DFT results

ScAgBr4 (space group P2/m), under uniaxial strain of -2.4% in the [001] direction by vdW-DF-C09 (remark: doubtful) => CBM effective mass 1.43 m_e
BaSrHf2O6 (space group P4/mmm), -1% biaxial strain in the (100) plane by GLLB-SC => CBM effective mass 0.55 m_e
GeSc2Se2Te2 (space group I-4m2) by SCAN => CBM effective mass 0.38 m_e
La2ZnZrO6 (space group R-3) by DFT (LDA) => CBM effective mass 1.96 m_e